Calculated properties

- near-interfacial V_O in an amorphous Al₂O₃/InGa₃Zn₂O₈ bilayer, both layers amorphous, 5.0 Å into the amorphous InGa3Zn2O8 from interface 2, at a site bonded to 2 Ga + 2 Zn: HSE06 (remark: one site in one model; this method missed its lab check) A_iso(67Zn) of the atom with the highest spin population, q = +1 349.3 MHz
- near-interface O vacancy with 2 N substituted for 2 O beside it, for amorphous HfO₂ on amorphous In₃GaZn₂O₈, 0.5 Å into the amorphous In3GaZn2O8 from interface 1: HSE06 (remark: one site in one model; this method missed its lab check) A_iso(67Zn) of the atom with the highest spin population, q = -1 282.7 MHz